Simulation summary

1. gas-phase dissociation GeMe2(OMe)⁻ → GeMe2⁻ + OCH3: ωB97M-V//ωB97X-D3(BJ) (remark: not checked against measurements) reaction energy for dissociation at 0 K 3.66 eV
2. gas-phase dissociation SiMe(NH2)2⁺ → SiMe(NH2) + NH2⁺: ωB97M-V//ωB97X-D3(BJ) (remark: not checked against measurements) reaction energy for dissociation at 0 K 8.51 eV
3. the gas-phase dissociation GeF4(OMe2)⁻ (in loosely held pieces) → GeF4⁻ + Me2O: ωB97M-V//ωB97X-D3(BJ) (remark: not checked against measurements) reaction energy for dissociation at 0 K 0.27 eV
4. removal of a neutral O2CH fragment from Rh(O2CH)2⁺ in vacuum to leave Rh(O2CH)⁺: ωB97M-V//ωB97X-D3(BJ) (remark: not checked against measurements; a ground state's spin is unsure) reaction energy for dissociation at 0 K 2.99 eV
5. gas-phase dissociation AlH(OMe)⁺ → Al(OMe) + H⁺: ωB97M-V//ωB97X-D3(BJ) (remark: not checked against measurements) reaction energy for dissociation at 0 K 8.03 eV
6. gas-phase dissociation Mo(NtBu)F⁻ → Mo(NtBu) + F⁻: ωB97M-V//ωB97X-D3(BJ) (remark: not checked against measurements; a ground state's spin is unsure) reaction energy for dissociation at 0 K 4.08 eV
7. gas-phase dissociation Rh(hfac)⁻ → Rh⁻ + hfac, hfac: hexafluoroacetylacetonato: ωB97M-V//ωB97X-D3(BJ) (remark: not checked against measurements; spin-contaminated; an atom's spin-orbit lowering may be too small) reaction energy for dissociation at 0 K 4.39 eV
8. the gas-phase dissociation PbI4⁺ → PbI3⁺ (rearranged) + I: ωB97M-V//ωB97X-D3(BJ) (remark: not checked against measurements) reaction energy for dissociation at 0 K 0.19 eV